Calculated properties

According to r²SCAN, Pt$_8$Sc [I4/mmm] has an E$_f$ of -0.52 eV atom⁻¹.
At the r2SCAN+rVV10 level, PrKSe$_2$ [R$\bar{3}$m] shows a shallow-donor binding energy in the hydrogenic effective-mass approximation of 80.3 meV, an effective donor Bohr radius a$_D$ of 7.8 Å and a static dielectric constant for point-charge screening of 12.0.
According to r²SCAN, NbMoSi4 [P2] has a net magnetic moment μ of 0.00 Bohr magnetons per atom.
According to DD-RSH-CAM, as a correction to r2SCAN, beta-NaFeO2-type InLiSe$_2$(010) surface has an EA (DD-RSH-CAM) of 3.75 eV and an IP (DD-RSH-CAM, most stable surface) of 7.05 eV.
According to r²SCAN, Cu$_3$Ta$_4$(10$\bar{1}$1) surface [P6/mmm] has a surface formation energy of 2.56 J m-2.
According to r²SCAN, the (01-18) surface of VMnFe4Si2 [R-3m] has a work function Φ of 4.73 eV.
At the GGA-PBEsol level, PdSc(110) surface [Pm$\bar{3}$m] shows a work function Φ of 3.65 eV.
At the r²SCAN level, Mo$_2$TaTi$_2$(12$\bar{3}$5) surface [R$\bar{3}$m] shows a surface formation energy of 2.72 J m-2.
According to r2SCAN+U+rVV10, Mo$_7$SeBr$_{16}$Cl$_8$ [Cm] has a theoretical energy gap of 0.62 eV.
According to r²SCAN, the (10-14) surface of Ti4ZnN2 [R-3m] has a work function Φ of 3.80 eV.
At the r²SCAN level, TaHf$_3$O [Pm$\bar{3}$m] shows a theoretical energy gap of 0.00 eV.
According to r²SCAN, TiAl$_4$O$_8$(20$\bar{1}$) surface [C2/m] has an ionization potential of 8.39 eV.
At the r2SCAN+rVV10 level, ZnHf6N3 [P21/m] shows a G of 96 GPa and a Young's modulus (Y) of 243 GPa.
According to r²SCAN, ThAu2 [P6/mmm] has a {0001} Wulff area fraction of 2.8 %.
According to r²SCAN, Ir$_3$Ni$_2$Sr(21$\bar{3}$2) surface [P6/mmm] (no spin) has a work function Φ of 4.01 eV.
At the RPBE level, Ga$_2$Ni$_3$Nd(10$\bar{1}$0) surface [P$\bar{6}$2m] shows a hydrogen adsorption energy calculated with the RPBE functional of -0.22 eV.
At the r2SCAN+rVV10 level, Al$_4$CdAs$_4$Se(11$\bar{2}$0) surface [R3m] shows an ionization potential of 5.68 eV.
At the r2SCAN+rVV10 level, a neutral Al monovacancy (VAl) in ordered Ga$_{0.75}$Al$_{0.25}$Sb [P$\bar{4}$3m] (Al-rich) shows an E$_f$ of 2.37 eV.
According to r2SCAN+rVV10, alpha-SrSiO3 [C2/c] has a G of 45 GPa and a Young's modulus (Y) of 115 GPa.
According to r²SCAN, FeMn$_5$(151) surface [Cmmm] has a surface formation energy of 2.00 J m-2.
At the r2SCAN+rVV10 level, BeCd$_3$S$_4$(102) surface [I$\bar{4}$2m] shows a semi-local DFT electron affinity (EA) of 4.26 eV and a semilocal IP of 6.40 eV.
At the r²SCAN level, Nb$_5$S$_8$ [P6$_3$/mmc] shows a max. atomic moment of 0.95 Bohr magnetons, a saturation magnetic polarisation J$_s$ of 0.07 T, a magnitude of the spin polarization at the Fermi level of 39 % and a ferromagnetic stabilization energy relative to the lowest competing magnetic order of 9 meV per magnetic atom.
According to r2SCAN+rVV10, Th$_5$PSe$_4$ [I4/mmm] (face: (1 0 5)) (remark: 100% if the elements aren't told apart) has a percentage of total facet area from the dominant form in the equilibrium morphology of 66 %.
According to r2SCAN+rVV10, Ta3NbSe2 [P4mm] has a G of 51 GPa and a Young's modulus (Y) of 128 GPa.